Compound	Space group	Functional	Remark	E_form [eV/atom]	measured
orthorhombic IrNiSi2	Pmn21, no. 31	r²SCAN+rVV10	doubtful: it includes the strain energy of another functional's geometry	-0.65	-
VNbC2	P-6m2	MACE-MPA-0 (machine-learned potential)	-	-0.28	-
Sn3CGe2	P3m1	PET-OMat-S (machine-learned potential)	-	0.48	-
cubic InB3Sb4	P-43m, no. 215	r²SCAN+D4	-	0.47	-
IrAl2	P4/mmm	GGA-PBE	-	-0.66	-
trigonal ordered HfS1.5Se0.5	P3m1, no. 156	optB88-vdW	-	-1.77	-
AlBAs2	Cmm2	r²SCAN+rVV10	doubtful: it includes the strain energy of another functional's geometry	0.32	-
NbW2Al	Fm-3m	optB88-vdW	-	0.14	-
rhombohedral GeBi2S2Te2	R3m, no. 160	rev-vdW-DF2	-	-0.05	-
rock-salt CdS	Fm-3m	r²SCAN+D3(BJ)	-	-0.80	CdS (hexagonal, P63mc): formation enthalpy = -161.9 kJ/mol
tetragonal HfWO5	I4mm, no. 107	r²SCAN	doubtful: it includes the strain energy of another functional's geometry	-2.79	-
cubic PdGe	P213, no. 198	GGA-PBE	doubtful: it includes the strain energy of another functional's geometry	-0.34	-
orthorhombic CsRbPbBrI5	Imm2, no. 44	r²SCAN	doubtful: it includes the strain energy of another functional's geometry	-1.16	-
hexagonal Ni2In	-	GGA-PBE	-	-0.03	-
RbBi2	Fd-3m	DFT-LDA	-	-0.37	-
rhombohedral ordered K0.5Li0.5Ta0.5Nb0.5O3	R3, no. 146	GGA-PBE	-	-2.60	-
hexagonal ZrCrN2	P-6m2, no. 187	r²SCAN+rVV10	-	-1.09	-
tetragonal Pt6GaSb	P4/mmm, no. 123	GGA-PBE	-	-0.31	-
trigonal AgInSe2	P3m1, no. 156	GGA-PBEsol	-	-0.30	AgInSe2 (I-42d): formation enthalpy = -241.8 kJ/mol
rhombohedral InAlO3	R3c, no. 161	rSCAN	doubtful: it includes the strain energy of another functional's geometry	-2.52	-
tetragonal Pb2ZrRuO6	P4/mmm, no. 123	r²SCAN	-	-1.91	-
cubic TiCoAl2	Fm-3m, no. 225	r²SCAN	-	-0.28	-
InZrCN	P4/mmm	rSCAN	doubtful: it includes the strain energy of another functional's geometry	-0.32	-
tetragonal La2MnCoSi2	P-4m2, no. 115	DFT-LDA	doubtful: it includes the strain energy of another functional's geometry	-0.59	-